At the r2SCAN meta-GGA level, LaTaIr (space group #129) shows an unscreened free-carrier plasma energy ħω_p of 4.20 eV, a lowest of the three principal unscreened plasma energies of 3.85 eV, an energy of the lowest-lying plasmon of 13.34 eV, a fraction of incident sunlight absorbed by an opaque specimen of 48 %, a VLT (10 nm film) of 27 % and a width of the energy range where the principal components of Re ε differ in sign of 0.00 eV.
According to r2SCAN meta-GGA, TaW3 (space group #65) has an unscreened free-carrier plasma energy ħω_p of 6.57 eV, a lowest of the three principal unscreened plasma energies of 6.20 eV, a plasmonic FOM (−Re ε/Im ε) at 633 nm of 0.12, a fraction of incident sunlight absorbed by an opaque specimen of 37 %, a VLT (10 nm film) of 20 % and a width of the energy range where the principal components of Re ε differ in sign of 0.00 eV.
According to r2SCAN meta-GGA, Rh4InGa3 (space group #139) has an unscreened free-carrier plasma energy ħω_p of 5.22 eV, a lowest of the three principal unscreened plasma energies of 4.82 eV, an energy of the lowest-lying plasmon of 18.07 eV, a fraction of incident sunlight absorbed by an opaque specimen of 46 %, a VLT (10 nm film) of 29 % and a width of the energy range where the principal components of Re ε differ in sign of 0.00 eV.
At the r2SCAN meta-GGA level, Sr5Pd2Au (space group #140) shows an unscreened free-carrier plasma energy ħω_p of 2.37 eV, a lowest of the three principal unscreened plasma energies of 2.27 eV, an energy of the lowest-lying plasmon of 7.45 eV, a plasmonic FOM (−Re ε/Im ε) at 633 nm of 0.42, a fraction of incident sunlight absorbed by an opaque specimen of 43 % and a VLT (10 nm film) of 41 %.
According to r2SCAN meta-GGA, Hf2InC MAX phase (space group #194) has an unscreened free-carrier plasma energy ħω_p of 4.20 eV, a lowest of the three principal unscreened plasma energies of 2.05 eV, an energy of the lowest-lying plasmon of 15.52 eV, a fraction of incident sunlight absorbed by an opaque specimen of 48 %, a VLT (10 nm film) of 27 % and a width of the energy range where the principal components of Re ε differ in sign of 0.00 eV.
At the r2SCAN meta-GGA level, Rh4AuZnGa2 (space group P4/mmm) shows an unscreened free-carrier plasma energy ħω_p of 4.81 eV, an energy of the lowest-lying plasmon of 18.31 eV, a plasmonic FOM (−Re ε/Im ε) at 633 nm of 0.01, a fraction of incident sunlight absorbed by an opaque specimen of 41 %, a VLT (10 nm film) of 23 % and a width of the energy range where the principal components of Re ε differ in sign of 0.00 eV.
According to r2SCAN+rVV10, ScTe4 (space group #124) has an unscreened free-carrier plasma energy ħω_p of 2.99 eV, a lowest of the three principal unscreened plasma energies of 0.76 eV, an energy of the lowest-lying plasmon of 16.72 eV, a fraction of incident sunlight absorbed by an opaque specimen of 55 %, a VLT (10 nm film) of 25 % and a width of the energy range where the principal components of Re ε differ in sign of 0.19 eV.
According to r2SCAN meta-GGA, Ir7Al (space group #225) has an unscreened free-carrier plasma energy ħω_p of 7.53 eV, a plasmonic FOM (−Re ε/Im ε) at 633 nm of 0.50, a fraction of incident sunlight absorbed by an opaque specimen of 24 %, a VLT (10 nm film) of 13 % and a mean imaginary part of the interband dielectric function from 800 to 2500 nm of 60.
According to r2SCAN meta-GGA, ZrTa2B6 (space group #191) has an unscreened free-carrier plasma energy ħω_p of 7.73 eV, a lowest of the three principal unscreened plasma energies of 7.62 eV, an energy of the lowest-lying plasmon of 22.77 eV, a plasmonic FOM (−Re ε/Im ε) at 633 nm of 0.77, a fraction of incident sunlight absorbed by an opaque specimen of 29 % and a VLT (10 nm film) of 32 %.
According to r2SCAN meta-GGA, Hf3NbZn2 (space group #123) has an unscreened free-carrier plasma energy ħω_p of 4.41 eV, a lowest of the three principal unscreened plasma energies of 2.35 eV, an energy of the lowest-lying plasmon of 16.80 eV, a fraction of incident sunlight absorbed by an opaque specimen of 44 %, a VLT (10 nm film) of 23 % and a width of the energy range where the principal components of Re ε differ in sign of 0.00 eV.
At the r2SCAN+rVV10 level, Ca3Rh2Bi3 (space group Cmcm) shows an unscreened free-carrier plasma energy ħω_p of 3.02 eV, a lowest of the three principal unscreened plasma energies of 2.39 eV, an energy of the lowest-lying plasmon of 12.82 eV, a fraction of incident sunlight absorbed by an opaque specimen of 53 %, a VLT (10 nm film) of 37 % and a width of the energy range where the principal components of Re ε differ in sign of 0.00 eV.
According to r2SCAN meta-GGA, Ca5LaPt6 (space group #65) has an unscreened free-carrier plasma energy ħω_p of 4.07 eV, a lowest of the three principal unscreened plasma energies of 3.93 eV, an energy of the lowest-lying plasmon of 10.67 eV, a plasmonic FOM (−Re ε/Im ε) at 633 nm of 0.62, a fraction of incident sunlight absorbed by an opaque specimen of 37 % and a VLT (10 nm film) of 31 %.
According to r2SCAN meta-GGA, YPtCuIn (space group #216) has an unscreened free-carrier plasma energy ħω_p of 5.53 eV, an energy of the lowest-lying plasmon of 12.46 eV, a plasmonic FOM (−Re ε/Im ε) at 633 nm of 1.0, a fraction of incident sunlight absorbed by an opaque specimen of 35 %, a VLT (10 nm film) of 47 % and a mean imaginary part of the interband dielectric function from 800 to 2500 nm of 34.
At the r2SCAN meta-GGA level, VCrMn (space group #99) shows an unscreened free-carrier plasma energy ħω_p of 3.29 eV, a lowest of the three principal unscreened plasma energies of 2.72 eV, an energy of the lowest-lying plasmon of 15.82 eV, a fraction of incident sunlight absorbed by an opaque specimen of 46 %, a VLT (10 nm film) of 22 % and a width of the energy range where the principal components of Re ε differ in sign of 0.00 eV.
At the r2SCAN meta-GGA level, K3Li2AlF9 (space group P-3m1) shows an unscreened free-carrier plasma energy ħω_p of 0.87 eV, a lowest of the three principal unscreened plasma energies of 0.03 eV, an energy of the lowest-lying plasmon of 1.44 eV, a transparency bandwidth above the plasmon resonance of 10.41 eV, a fraction of incident sunlight absorbed by an opaque specimen of 85 % and a VLT (10 nm film) of 100 %.
At the r2SCAN meta-GGA level, Y3PdGa3Si2 (space group #189) shows an unscreened free-carrier plasma energy ħω_p of 3.45 eV, a lowest of the three principal unscreened plasma energies of 3.09 eV, an energy of the lowest-lying plasmon of 14.78 eV, a fraction of incident sunlight absorbed by an opaque specimen of 47 %, a VLT (10 nm film) of 21 % and a width of the energy range where the principal components of Re ε differ in sign of 0.00 eV.
At the r2SCAN meta-GGA level, SrRu2IrGa4 (space group #166) shows an unscreened free-carrier plasma energy ħω_p of 4.09 eV, a lowest of the three principal unscreened plasma energies of 0.99 eV, an energy of the lowest-lying plasmon of 16.23 eV, a fraction of incident sunlight absorbed by an opaque specimen of 46 %, a VLT (10 nm film) of 32 % and a width of the energy range where the principal components of Re ε differ in sign of 0.18 eV.
According to r2SCAN meta-GGA, Hf4PtAl (space group #97) has an unscreened free-carrier plasma energy ħω_p of 2.83 eV, a lowest of the three principal unscreened plasma energies of 1.94 eV, an energy of the lowest-lying plasmon of 7.25 eV, a plasmonic FOM (−Re ε/Im ε) at 633 nm of 0.48, a fraction of incident sunlight absorbed by an opaque specimen of 37 % and a VLT (10 nm film) of 29 %.
At the r2SCAN meta-GGA level, ScCuSi2 (space group #63) shows an unscreened free-carrier plasma energy ħω_p of 3.40 eV, a lowest of the three principal unscreened plasma energies of 2.17 eV, an energy of the lowest-lying plasmon of 16.95 eV, a fraction of incident sunlight absorbed by an opaque specimen of 40 %, a VLT (10 nm film) of 20 % and a width of the energy range where the principal components of Re ε differ in sign of 0.00 eV.
At the r2SCAN meta-GGA level, YReB4 (space group #55) shows an unscreened free-carrier plasma energy ħω_p of 2.52 eV, a lowest of the three principal unscreened plasma energies of 2.01 eV, an energy of the lowest-lying plasmon of 21.43 eV, a fraction of incident sunlight absorbed by an opaque specimen of 53 %, a VLT (10 nm film) of 28 % and a width of the energy range where the principal components of Re ε differ in sign of 0.00 eV.
According to r2SCAN meta-GGA, Sc2Zn5In (space group #63) has an unscreened free-carrier plasma energy ħω_p of 3.61 eV, a lowest of the three principal unscreened plasma energies of 2.85 eV, an energy of the lowest-lying plasmon of 12.92 eV, a plasmonic FOM (−Re ε/Im ε) at 633 nm of 0.45, a fraction of incident sunlight absorbed by an opaque specimen of 40 % and a VLT (10 nm film) of 34 %.
At the r2SCAN meta-GGA level, NiIrSb (space group #129) shows an unscreened free-carrier plasma energy ħω_p of 3.18 eV, a lowest of the three principal unscreened plasma energies of 2.79 eV, an energy of the lowest-lying plasmon of 21.68 eV, a fraction of incident sunlight absorbed by an opaque specimen of 46 %, a VLT (10 nm film) of 24 % and a width of the energy range where the principal components of Re ε differ in sign of 0.00 eV.
According to r2SCAN+rVV10, TaPtTe5 (space group #63) has an unscreened free-carrier plasma energy ħω_p of 3.06 eV, a lowest of the three principal unscreened plasma energies of 0.91 eV, an energy of the lowest-lying plasmon of 18.36 eV, a fraction of incident sunlight absorbed by an opaque specimen of 53 %, a VLT (10 nm film) of 35 % and a width of the energy range where the principal components of Re ε differ in sign of 0.45 eV.
According to r2SCAN meta-GGA, Au8Zn2Al (space group #12) has an unscreened free-carrier plasma energy ħω_p of 6.70 eV, a lowest of the three principal unscreened plasma energies of 6.11 eV, a plasmonic FOM (−Re ε/Im ε) at 633 nm of 1.1, a fraction of incident sunlight absorbed by an opaque specimen of 24 %, a VLT (10 nm film) of 30 % and a width of the energy range where the principal components of Re ε differ in sign of 0.00 eV.
According to r2SCAN meta-GGA, Y3IrCu2Al3 (space group P-62m) has an unscreened free-carrier plasma energy ħω_p of 3.88 eV, a lowest of the three principal unscreened plasma energies of 3.59 eV, an energy of the lowest-lying plasmon of 14.50 eV, a fraction of incident sunlight absorbed by an opaque specimen of 43 %, a VLT (10 nm film) of 31 % and a width of the energy range where the principal components of Re ε differ in sign of 0.00 eV.
According to r2SCAN meta-GGA, YCuSi (space group #194) has an unscreened free-carrier plasma energy ħω_p of 2.87 eV, a lowest of the three principal unscreened plasma energies of 2.14 eV, an energy of the lowest-lying plasmon of 15.03 eV, a plasmonic FOM (−Re ε/Im ε) at 633 nm of 0.63, a fraction of incident sunlight absorbed by an opaque specimen of 46 % and a VLT (10 nm film) of 47 %.
According to r2SCAN meta-GGA, Ca3Mg2Sn4 (space group #12) has an unscreened free-carrier plasma energy ħω_p of 2.48 eV, a lowest of the three principal unscreened plasma energies of 1.58 eV, an energy of the lowest-lying plasmon of 12.31 eV, a fraction of incident sunlight absorbed by an opaque specimen of 52 %, a VLT (10 nm film) of 18 % and a width of the energy range where the principal components of Re ε differ in sign of 0.05 eV.
At the r2SCAN meta-GGA level, LaMg2Au4Zn (space group #166) shows an unscreened free-carrier plasma energy ħω_p of 5.07 eV, a lowest of the three principal unscreened plasma energies of 3.75 eV, an energy of the lowest-lying plasmon of 9.98 eV, a plasmonic FOM (−Re ε/Im ε) at 633 nm of 0.66, a fraction of incident sunlight absorbed by an opaque specimen of 31 % and a VLT (10 nm film) of 23 %.
According to r2SCAN meta-GGA, HfNbRh6 (space group #187) has an unscreened free-carrier plasma energy ħω_p of 5.15 eV, a lowest of the three principal unscreened plasma energies of 5.07 eV, an energy of the lowest-lying plasmon of 10.57 eV, a fraction of incident sunlight absorbed by an opaque specimen of 38 %, a VLT (10 nm film) of 10 % and a width of the energy range where the principal components of Re ε differ in sign of 0.00 eV.
According to r2SCAN meta-GGA, Sc3FeCo2 (space group P4/mmm) has an unscreened free-carrier plasma energy ħω_p of 4.66 eV, a lowest of the three principal unscreened plasma energies of 4.31 eV, an energy of the lowest-lying plasmon of 13.75 eV, a fraction of incident sunlight absorbed by an opaque specimen of 49 %, a VLT (10 nm film) of 28 % and a width of the energy range where the principal components of Re ε differ in sign of 0.00 eV.
According to r2SCAN meta-GGA, La3Pd2In3 (space group #189) has an unscreened free-carrier plasma energy ħω_p of 3.25 eV, a lowest of the three principal unscreened plasma energies of 2.67 eV, an energy of the lowest-lying plasmon of 11.82 eV, a plasmonic FOM (−Re ε/Im ε) at 633 nm of 0.28, a fraction of incident sunlight absorbed by an opaque specimen of 41 % and a VLT (10 nm film) of 31 %.
According to r2SCAN meta-GGA, PdSiSb (space group #14) has an unscreened free-carrier plasma energy ħω_p of 1.62 eV, a lowest of the three principal unscreened plasma energies of 1.54 eV, an energy of the lowest-lying plasmon of 17.95 eV, a fraction of incident sunlight absorbed by an opaque specimen of 43 %, a VLT (10 nm film) of 12 % and a width of the energy range where the principal components of Re ε differ in sign of 0.00 eV.